Simulation summary

* TiCoRhSn (space group F-43m): r²SCAN nearest neighbours (Co–Sn) 2.69 Å, nearest neighbours (Ti–Rh) 2.69 Å
* Cr$_2$Pd$_9$Sb (space group P4/mmm): r²SCAN nearest neighbours (Cr–Pd) 2.73 Å, nearest neighbours (Pd–Pd) 2.75 Å, nearest neighbours (Pd–Sb) 2.80 Å
* Y$_2$SbSe (space group Pmmn): r2SCAN+rVV10 nearest neighbours (Y–Se) 2.91 Å, nearest neighbours (Y–Sb) 2.99 Å
* La2YIr2 (space group P4/mbm): r²SCAN nearest neighbours (La–Ir) 2.96 Å, nearest neighbours (Y–Ir) 2.97 Å
* MgAu$_8$In$_2$ (space group Immm): r²SCAN nearest neighbours (Au–Au) 2.82 Å, nearest neighbours (Au–In) 2.83 Å, nearest neighbours (Mg–Au) 2.85 Å
* VB (space group I4$_1$/amd): r²SCAN nearest neighbours (B–B) 1.80 Å, nearest neighbours (V–B) 2.22 Å
* V$_6$RuRh (space group Cmmm): r²SCAN nearest neighbours (V–Ru) 2.56 Å, nearest neighbours (V–V) 2.57 Å, nearest neighbours (V–Rh) 2.58 Å
* aluminogermanate sodalite Li$_4$Al$_3$Ge$_3$O$_{12}$I: r²SCAN nearest neighbours (Al–O) 1.75 Å, nearest neighbours (Ge–O) 1.75 Å, nearest neighbours (Li–O) 2.00 Å, nearest neighbours (Li–I) 2.87 Å
* GdB$_4$ (space group P4/mbm): r²SCAN nearest neighbours (B–B) 1.65 Å, nearest neighbours (Gd–B) 2.74 Å
* Y$_5$Sb$_3$ (space group Pnma): r2SCAN+rVV10 nearest neighbours (Y–Sb) 2.99 Å
* LiTlAgBr3 (space group P21/m): r2SCAN+rVV10 nearest neighbours (Li–Br) 2.56 Å, nearest neighbours (Ag–Br) 2.66 Å, nearest neighbours (Tl–Br) 3.20 Å
* Ga4Se3 (space group Pnnm): r²SCAN nearest neighbours (Ga–Ga) 2.44 Å, nearest neighbours (Ga–Se) 2.46 Å
* TlNiUTe$_3$ (space group Cmcm): r2SCAN+rVV10 nearest neighbours (Ni–Te) 2.58 Å, nearest neighbours (U–Te) 3.00 Å, nearest neighbours (Tl–Te) 3.40 Å
* LiNpCl$_5$ (space group C2/c): r2SCAN+U nearest neighbours (Li–Cl) 2.36 Å, nearest neighbours (Np–Cl) 2.58 Å
* La3AgSi2 (space group Pnma): r²SCAN nearest neighbours (Ag–Si) 2.65 Å, nearest neighbours (La–Ag) 3.14 Å, nearest neighbours (La–Si) 3.18 Å
* La$_2$RhPt$_4$Sn$_3$ (space group P-4m2): r²SCAN nearest neighbours (Pt–Sn) 2.62 Å, nearest neighbours (Rh–Pt) 2.82 Å, nearest neighbours (La–Pt) 3.08 Å
* NaAgMnTe$_3$ (space group P2$_1$/m): r2SCAN+rVV10 nearest neighbours (Ag–Te) 2.76 Å, nearest neighbours (Mn–Te) 2.77 Å, nearest neighbours (Na–Te) 3.29 Å
* K4PaNp3O12 (space group R-3): r2SCAN+U nearest neighbours (Np–O) 2.01 Å, nearest neighbours (Pa–O) 2.17 Å, nearest neighbours (K–O) 2.94 Å
* Ti$_6$Ni$_{16}$Si$_7$ (space group Fm-3m): r²SCAN nearest neighbours (Ni–Si) 2.26 Å, nearest neighbours (Ti–Ni) 2.63 Å
* Na$_2$ScF$_5$ (space group Cmcm): r²SCAN nearest neighbours (Sc–F) 1.97 Å, nearest neighbours (Na–F) 2.20 Å
* Y$_6$Pt$_2$Al (space group Immm): r²SCAN nearest neighbours (Y–Pt) 2.76 Å, nearest neighbours (Y–Al) 3.10 Å
* Na$_2$PHS$_4$ (space group Pmn2$_1$): r2SCAN+rVV10 nearest neighbours (H–S) 1.34 Å, nearest neighbours (P–S) 2.00 Å, nearest neighbours (Na–S) 2.70 Å
* YSc3Mg3 (space group P63/m): r²SCAN nearest neighbours (Sc–Mg) 3.16 Å, nearest neighbours (Y–Mg) 3.27 Å
* FrHI$_4$ (space group P-1): r2SCAN+rVV10 nearest neighbours (H–I) 1.68 Å, nearest neighbours (I–I) 2.92 Å, nearest neighbours (Fr–I) 3.96 Å
* Hf$_2$Zr$_6$Pd$_3$Ag (space group P4/mmm): r²SCAN nearest neighbours (Hf–Pd) 2.85 Å, nearest neighbours (Zr–Pd) 2.90 Å, nearest neighbours (Zr–Ag) 3.03 Å
* K$_2$TlBr$_3$ (space group Immm): r2SCAN+rVV10 nearest neighbours (K–Br) 3.26 Å, nearest neighbours (Tl–Br) 3.28 Å
* PaI$_4$F (space group I4/m): r2SCAN+rVV10 nearest neighbours (Pa–F) 2.25 Å, nearest neighbours (Pa–I) 2.89 Å
* BaTi$_{12}$Se$_{16}$ (space group P-1): r²SCAN nearest neighbours (Ti–Se) 2.55 Å, nearest neighbours (Ba–Se) 3.35 Å
* SrYInBr6 (space group P-31c): r2SCAN+rVV10 nearest neighbours (Y–Br) 2.80 Å, nearest neighbours (Sr–Br) 3.03 Å, nearest neighbours (In–Br) 3.25 Å
* BiFeVO$_5$ (space group P-1): r2SCAN+U nearest neighbours (V–O) 1.67 Å, nearest neighbours (Fe–O) 2.03 Å, nearest neighbours (Bi–O) 2.11 Å
* Sc$_6$CuSb$_2$ (space group P-62m): r²SCAN nearest neighbours (Sc–Cu) 2.69 Å, nearest neighbours (Sc–Sb) 2.99 Å
* CoNi$_7$Pt$_4$ (space group P-1): r²SCAN nearest neighbours (Co–Ni) 2.51 Å, nearest neighbours (Ni–Ni) 2.51 Å, nearest neighbours (Ni–Pt) 2.52 Å